Calculated properties

- ethylene glycol adsorbed on bare Cu(111), non-dissociative adsorption, θ = 1.14 nm⁻²: rev-vdW-DF2 shortest adsorbate–surface O–Cu distance 2.19 Å